{"compound": "orthorhombic Nb3HfO8", "space_group": "Cmmm", "system": "-0.8% uniaxial strain along [100]", "method": "GGA-PBE", "density of states within about 0.4 eV of the Fermi energy [states/eV per atom]": 0.560}